r2SCAN gives CsNiCuAs2 (space group No. 129) a crystal density of 5.72 g/cm³, a ΔE vs. competing phases of 67 meV/atom, a cohesive energy of 3.33 eV/atom and a DOS at E_F of 0.58 per eV per atom.
r2SCAN predicts that ordered Hf0.5Zr0.5I4 (space group No. 2) has a ΔE_f of -1.07 eV/atom.
r2SCAN predicts that HfZrGeO6 (space group P321) has a crystal density of 7.11 g/cm³, a ΔE vs. competing phases of 55 meV/atom and a cohesive energy of 6.74 eV/atom.
In experiments on SnSO4 (Pnma), the density is 4.15 g/cm³. r2SCAN gives stannous sulfate (space group No. 62) a crystal density of 3.99 g/cm³, a ΔE vs. competing phases of 45 meV/atom and a cohesive energy of 4.39 eV/atom.
r2SCAN predicts that CoAlO3 (space group C2/m) has a total magnetic moment per atom of 0.00 μB/atom.
r²SCAN+rVV10 gives Ba2PtGeBN (space group No. 44) a Wulff-averaged surface energy of 0.43 J m-2, a fraction of the Wulff shape covered by the predominant {hkl} family of 70 %, a flatness of the equilibrium crystal shape of 4.17, an elongation of the equilibrium crystal habit of 1.09 and a formation energy ΔE_f for a 5 nm crystallite of -0.833 eV/atom.
r2SCAN gives Zn3CoSe4 (space group No. 121) a ΔE_f of -0.70 eV/atom.
r2SCAN gives Hf3Os2AuBi (space group I4/mmm) a ΔE_f of -0.55 eV/atom.
r²SCAN+rVV10 predicts that RbPb4(AsO4)3 (space group No. 173) has a ΔE vs. competing phases of -10 meV/atom.
HSE06 predicts that MgZnAl2As2Te2 (space group No. 113) has a computed smallest direct band-gap energy E_g,dir of 2.39 eV and a computed electronic band gap E_g with SOC included of 2.21 eV.
r2SCAN gives the (100) strontium dialuminate surface (space group No. 15) a surface energy γ of 1.23 J m-2.
r2SCAN predicts that EuAg23MgAl7F48 (space group No. 1) has a crystal density of 6.00 g/cm³, a ΔE vs. competing phases of 18 meV/atom, a cohesive energy of 4.06 eV/atom and a DOS at E_F of 0.09 per eV per atom.